Simulation summary

formula & system & method & remark & result \\
\hline
H(ads) on Mo(110) predosed with I to 5.3 atoms per nm² & 1.12 nm² of surface per periodic cell & rev-vdW-DF2 & - & net Bader charge of the adsorbate -0.42 e; change in work function due to adsorption 0.06 eV; maximum harmonic vibrational wavenumber of the adsorbate 1343 cm⁻¹ \\
N₂H₄ adsorbed on Ru(0001) precovered with 2.9 tmm per nm² & 1.02 nm² cell, tmm: trimethylenemethane & rev-vdW-DF2 & - & net Bader charge of the adsorbate 0.18 e; change in work function due to adsorption -0.61 eV; maximum harmonic vibrational wavenumber of the adsorbate 3373 cm⁻¹ \\
Cu(hfac)(cod) adsorbed on Al-terminated θ-CuAl2(001) precovered with 3.8 CH3 per nm² & 1.83 nm² cell, cod: 1,5-cyclooctadiene, hfac: hexafluoroacetylacetonate & rev-vdW-DF2 & the surface itself rearranges; a bond is so stretched that an adsorbate may be little more than its pieces; an adsorbed state may be short-lived; it may split as it lands; the search may have missed a lower arrangement of the layer & net Bader charge of the adsorbate -2.31 e; change in work function due to adsorption -0.25 eV; maximum harmonic vibrational wavenumber of the adsorbate 3094 cm⁻¹ \\
HBr adsorbed on AlN(0001), with three F for every four top Al atoms & coverage 1.00 per nm², intact & r²SCAN+rVV10 & the slab has an unscreened polarization field; at best metastable, as a reacted form is lower in r2SCAN+rVV10; a bond of the surface opens & net Bader charge of the adsorbate 0.03 e; VL shift upon adsorption 0.59 eV \\
SiCl adsorbed on Si-terminated Mo₃Si(110) precovered with 8.9 C per nm² & 1.35 nm² of surface per periodic cell & rev-vdW-DF2 & the surface itself rearranges; the layer rearranges into a higher form than its reference, and a lower one may exist; may include a further rebuilding of the surface & net Bader charge of the adsorbate -0.12 e; change in work function due to adsorption 0.24 eV; maximum harmonic vibrational wavenumber of the adsorbate 492 cm⁻¹ \\
Al(C2H5)3 adsorbed on Al-terminated Al3Ta(110) precovered with 17.9 Ta per nm² & 1.4 nm² cell & rev-vdW-DF2 & an adsorbed state may be short-lived; it may split as it lands & net Bader charge of the adsorbate -0.68 e; change in work function due to adsorption -0.88 eV; maximum harmonic vibrational wavenumber of the adsorbate 2964 cm⁻¹ \\
SiH₃ on Ru/Si-terminated RuSi(110) (CsCl type) with 14.4 Si/nm² precoverage & 0.97 nm² of surface per periodic cell & rev-vdW-DF2 & the surface itself rearranges & net Bader charge of the adsorbate 0.03 e; change in work function due to adsorption 0.15 eV; maximum harmonic vibrational wavenumber of the adsorbate 2145 cm⁻¹ \\